DFT results

[r2SCAN+rVV10] a-Al2O3 slab with 7.2 surface OH per nm², reaction O-H* + AsH3 → O-AsH2* + H2 (with that O pulled off the surface in the product's settled form, so that the unit has no bond to the surface), simulation cell cross-section 1.11 nm² (remark: one patch of a glass that a learned potential made; the slab has a lower form): Bader atomic charge of the As atom taking part in the reaction, at the transition state = 1.10 e